| formula | space group | system | theory | remark | result |
|---|---|---|---|---|---|
| Al3GaP4 | #215 | Cl at the P position, ordered alloy | r2SCAN with HSE06 band edges | a charge may not be stable | ε(+2/+1) − E_v 1.80 eV; E_c − ε(+2/+1) 0.51 eV; ε(+1/0) − E_v 1.90 eV; E_c − ε(+1/0) 0.41 eV |
| *Rh(CH2CHCH2) → *Rh(CH2CHCH) + *H over Rh(100) | - | - | optB88-vdW//rev-vdW-DF2 | the same calculation in rev-vdW-DF2 missed its lab check | energy barrier for the surface reaction from the adsorbed initial state 0.42 eV |
| Al3Ni2 | #164 | Ta impurity, element-rich limits at μ_i = μ_i(pure element) or where a vacancy formation energy reaches zero, other compounds neglected | optB86b-vdW on r2SCAN geometries | the same calculation in r2SCAN missed its lab check; may not be converged with the cell's size; this route is in doubt | Ni-rich equilibrium activation enthalpy of diffusion via V_Ni, with its most stable site as the zero of energy 6.18 eV; equilibrium activation energy for diffusion by the Ni vacancy mechanism, relative to its most stable site (Al-rich limit) 2.06 eV |
| WO2Cl2 + HF → WO(OH)Cl2F (addition, gas phase) | - | - | ωB97X-D3(BJ) | - | entropy of reaction at 298 K and 1 bar -135.3 J/(mol K); reaction zero-point energy change ΔE_ZPE 8.5 kJ mol⁻¹ |